Calculated properties

Calculations on ZrBe5 (space group P6/mmm) with r²SCAN+rVV10 yield a bandwidth of hyperbolic dispersion of 0.00 eV, a CIELAB chroma of 1, a CIE 1976 lightness (L*) of 75, an a* (CIE 1976 L*a*b*) of 1, a b* of 1 and a lowest of the three principal plasma energies of 3.55 eV. With r²SCAN+rVV10, we obtain for Cs$_{3}$BSb$_{2}$ (space group P2$_{1}$/c, monoclinic) a mean atomic volume of 47 Å³ per atom. Calculations on InNbS2 (space group P-6m2) with r²SCAN, for the best-conducting or the mean polarisation yield a lowest plasmon resonance energy (max-conductivity or avg. polarization) of 19.45 eV. With DFT-r2SCAN, we obtain for K$_{2}$LiCoH$_{6}$ (space group P$\bar{3}$m1, trigonal) a mean atomic volume of 13 Å³ per atom. Calculations on Dy$_{7}$Ir$_{2}$Te$_{2}$ (space group Imm2, orthorhombic) with DFT-r2SCAN yield an E$_{form}$ of -1.1 eV per atom. With DFT-HSE06, we obtain for LiSr$_{2}$CuH$_{6}$ (space group Pm$\bar{3}$m, cubic) a calculated direct gap E$_{g}$^dir of 1.32 eV. With r²SCAN+rVV10, we obtain for zirconium nitride iodide (space group P2$_{1}$/c, monoclinic) a frequency of the lowest-lying optical mode of 26 cm-1 and an ω$_{max}$(Γ) with LO–TO splitting of 655 cm-1. Calculations on Zn3TeO6 (space group R3) with DFT-r2SCAN yield an electron effective mass m* of 0.27 m₀. With PBE against the same mixture, we obtain for Li$_{6}$Ba$_{2}$Au (space group P4mm, tetragonal) (compare: mixture) a PBE decomposition energy E$_{d}$ (compound minus competing-phase mixture) of 33 meV atom⁻¹. With DFT-r2SCAN, we obtain for Sr2Al2SnSi (space group Pmm2) a theoretical density of 3.84 g/cm^3, an energy relative to the most stable decomposition products of 40 meV atom⁻¹, an energy of cohesion of 3.59 eV per atom and a DOS at the Fermi level of 0.37 per eV per atom. Calculations on fergusonite YNbO4 (space group C2/c) (temperature: 600) with Boltzmann equation in PET-MAD (on a structure that the potential relaxed and DFT didn't) yield an average lattice thermal conductivity at 600 K from the Boltzmann transport equation with a machine-learned potential of 2.70 W/(m K), a largest eigenvalue of the κ$_{l}$ tensor at 600 K (MLIP + BTE) of 3.20 W/(m K), a Boltzmann-transport lattice thermal conductivity κ$_{l}$ along the poorest-conducting direction at 600 K from a machine-learned force field of 2.00 W/(m K), a ratio of maximum to minimum directional lattice thermal conductivity at 600 K from the Boltzmann transport equation with a machine learning interatomic potential of 1.60, an average isotopically pure lattice thermal conductivity at 600 K (BTE, machine-learning potential) of 2.70 W/(m K) and an average phonon linewidth-to-frequency ratio at 600 K from the Boltzmann transport equation with a machine-learned interatomic potential of 5.6 %. With DFT-r2SCAN, we obtain for Nb$_{6}$Cu$_{4}$Ga$_{3}$ (space group C2/m, monoclinic) a √⟨v_F²⟩ of 2.76 10⁵ m/s.